DFT results

At the optB88-vdW level, Hg<sub>2</sub>ZnSb<sub>2</sub> (P3m1) shows a calculated band gap of 0.00 eV.
At the GGA-PBEsol level, CaLaFe<sub>4</sub>Pb<sub>4</sub> (P4/mmm) shows a calculated band gap of 0.00 eV.
According to v2-sregTM, CdHfSi<sub>2</sub>O<sub>7</sub> (C2) has a calculated band gap of 3.88 eV.
At the HSE12s level, Pb<sub>2</sub>RuTaO<sub>6</sub> (P4/mmm) shows a calculated band gap of 0.00 eV.
According to HSE, Ca<sub>2</sub>CdPSb (Cmc2<sub>1</sub>) (+1% uniaxial strain along [100]) has a calculated band gap of 1.43 eV.
At the r²SCAN level, MnCr<sub>2</sub>Co<sub>3</sub> (C2/m) shows a calculated band gap of 0.00 eV.
According to HSE12s, HfZr<sub>2</sub>Pt<sub>2</sub>NiAl<sub>3</sub> (Imm2) has a calculated band gap of 0.00 eV.
At the r²SCAN level, W3GaC2 (P63/mmc) shows a calculated band gap of 0.00 eV.
According to HSE06+D3(BJ), C<sub>4</sub>N<sub>5</sub>S<sub>3</sub> (P-1) has a calculated band gap of 0.00 eV.
According to HSE06+D3(BJ), TiZr<sub>3</sub>S<sub>4</sub>Se<sub>4</sub> (P3m1) (at 1 GPa) has a calculated band gap of 0.48 eV.
According to HSEsol, CsRbIrCl<sub>4</sub>Br<sub>2</sub> (I-4m2) (remark: doubtful: the run may have ended in a false, metastable or unconverged electronic or spin state) has a calculated band gap of 0.00 eV.
According to PBEsol+D3(BJ), C<sub>6</sub>N<sub>6</sub>Se<sub>3</sub> (P2<sub>1</sub>) (at 2 GPa) has a calculated band gap of 0.59 eV.